Task: estimate the r²SCAN+rVV10 result for monoclinic SnReS4 (space group P2/m) (at 2 GPa).
Answer: longest distance from Sn to its first shell of neighbours 2.581 Å and change in volume -4.514 %

Task: estimate the GGA-PBE result for hexagonal PrRh3C2 (space group P6/mmm).
Answer: net magnetic moment 0.3 μB per atom